First-principles data

Within r²SCAN+rVV10, initially clean monoclinic ZrO<sub>2</sub>(-111) with 5.3 HBr per nm² adsorbed (1.33 nm² cell) (remark: a rebuilt layer, which a real surface needn't reach) is found to have an E<sub>v</sub> of the slab's upper half relative to E<sub>vac</sub> of -7.27 eV and a conduction band minimum of the slab's upper half relative to vacuum of -4.07 eV.

a restructured amorphous InGaZnO<sub>4</sub> surface bearing OH groups following uptake of 1.7 HF per nm² (1.16 nm² cell) was studied in r²SCAN+rVV10 (remark: a rebuilt layer, which a real surface needn't reach; one patch of a glass that a learned potential made), where its E<sub>v</sub> of the slab's upper half relative to E<sub>vac</sub> equals -6.55 eV and its conduction band minimum of the slab's upper half relative to vacuum equals -4.25 eV.

Within HSE06//r²SCAN+rVV10, HF-adsorbed GaN(10-10) (surface density 9.1 HF nm⁻², no preadsorbed species) (0.99 nm² cell) (remark: a rebuilt layer, which a real surface needn't reach) is found to have an E<sub>v</sub> of the slab's upper half relative to E<sub>vac</sub> of -7.20 eV and a conduction band minimum of the slab's upper half relative to vacuum of -2.72 eV.

AlN(10-10), with one OH on each top Al and one H on each top N, after replacing 2.2 OH per nm² by F (0.93 nm² cell) was studied in r²SCAN+rVV10 (remark: the starting surface has a lower form), where its E<sub>v</sub> of the slab's upper half relative to E<sub>vac</sub> equals -7.40 eV and its conduction band minimum of the slab's upper half relative to vacuum equals -2.28 eV.

Within HSE06//r²SCAN+rVV10, a rearranged form of amorphous SiO2 with F (1.45 nm² cell) (remark: one patch of a glass that a learned potential made) is found to have an E<sub>v</sub> of the slab's upper half relative to E<sub>vac</sub> of -10.05 eV and a conduction band minimum of the slab's upper half relative to vacuum of -1.92 eV.

restructured clean β-Ga<sub>2</sub>O<sub>3</sub>(010) after a surface uptake of 2.9 HF nm⁻² (1.37 nm² cell) was studied in r²SCAN+rVV10 (remark: a rebuilt layer, which a real surface needn't reach), where its E<sub>v</sub> of the slab's upper half relative to E<sub>vac</sub> equals -7.11 eV and its conduction band minimum of the slab's upper half relative to vacuum equals -4.11 eV.

Within r²SCAN+rVV10, a rearranged form of bare β-Si3N4(0001), after replacing 2 N by 3 O at 0.7 places per nm² (1.50 nm² cell) is found to have an E<sub>v</sub> of the slab's upper half relative to E<sub>vac</sub> of -6.51 eV and a conduction band minimum of the slab's upper half relative to vacuum of -3.25 eV.

HBr-adsorbed MgO(100) (surface density 0.7 HBr nm⁻², no preadsorbed species) (1.41 nm² cell) was studied in r²SCAN+rVV10, where its E<sub>v</sub> of the slab's upper half relative to E<sub>vac</sub> equals -6.16 eV and its conduction band minimum of the slab's upper half relative to vacuum equals -1.73 eV.

Within HSE06//r²SCAN+rVV10, a restructured, hydroxylated h-La<sub>2</sub>O<sub>3</sub>(0001) surface bearing OH, after uptake of 5.0 HF molecules per nm² (1.20 nm² cell) (remark: a rebuilt layer, which a real surface needn't reach) is found to have an E<sub>v</sub> of the slab's upper half relative to E<sub>vac</sub> of -6.50 eV and a conduction band minimum of the slab's upper half relative to vacuum of -0.97 eV.

Si(110), H-capped at every top Si atom, with Br in place of 7.2 H per nm² (1.25 nm² cell) was studied in r²SCAN+rVV10 (remark: a rebuilt layer, which a real surface needn't reach; this method missed its lab check on level shifts), where its E<sub>v</sub> of the slab's upper half relative to E<sub>vac</sub> equals -5.67 eV and its conduction band minimum of the slab's upper half relative to vacuum equals -4.57 eV.

Within HSE06//r²SCAN+rVV10, hydroxyl-terminated alpha-Al<sub>2</sub>O<sub>3</sub> (0001) (15.3 bridging OH per nm²) at a HF coverage of 5.8 per nm² (1.37 nm² cell) (remark: a rebuilt layer, which a real surface needn't reach) is found to have an E<sub>v</sub> of the slab's upper half relative to E<sub>vac</sub> of -7.99 eV and a conduction band minimum of the slab's upper half relative to vacuum of -0.97 eV.

Within r²SCAN+rVV10, a rearranged form of bare monoclinic HfO2(001), after adsorbing 11.4 HF per nm² (1.05 nm² cell) (remark: a rebuilt layer, which a real surface needn't reach) is found to have an E<sub>v</sub> of the slab's upper half relative to E<sub>vac</sub> of -7.21 eV and a conduction band minimum of the slab's upper half relative to vacuum of -2.23 eV.

initially bare anatase TiO2(101), after replacing 3.4 O per nm² by S (1.16 nm² cell) was studied in HSE06//r²SCAN+rVV10, where its E<sub>v</sub> of the slab's upper half relative to E<sub>vac</sub> equals -7.35 eV and its conduction band minimum of the slab's upper half relative to vacuum equals -5.18 eV.

Within HSE06//r²SCAN+rVV10, H adsorbed on clean InP(110), coverage 4.1 nm⁻² (1.47 nm² cell) (remark: r2SCAN+rVV10 missed its lab check on level shifts) is found to have an E<sub>v</sub> of the slab's upper half relative to E<sub>vac</sub> of -5.51 eV and a conduction band minimum of the slab's upper half relative to vacuum of -3.56 eV.

Within r²SCAN+rVV10, hydroxylated bixbyite In2O3(111), with 3.4 bridging OH per nm² (1.78 nm² cell) is found to have an E<sub>v</sub> of the slab's upper half relative to E<sub>vac</sub> of -5.77 eV and a conduction band minimum of the slab's upper half relative to vacuum of -4.00 eV.

Si0.5Ge0.5(100), with OH on each dimer's Si and H on its Ge, on alternate sides of the row, after replacing 1.6 OH per nm² by Cl (1.23 nm² cell) was studied in r²SCAN+rVV10 (remark: one random arrangement of the alloy; this method missed its lab check on level shifts), where its E<sub>v</sub> of the slab's upper half relative to E<sub>vac</sub> equals -5.11 eV and its conduction band minimum of the slab's upper half relative to vacuum equals -3.75 eV.